Computed values

Ag4AuCuNb2Te8 (I-4m2), under 1.5 GPa by r²SCAN => volume 29.8 Å³/atom
Al3MgSr2 (Cm) by DFT-LDA => density of states within about 0.2 eV of the Fermi level 0.495 states/eV per atom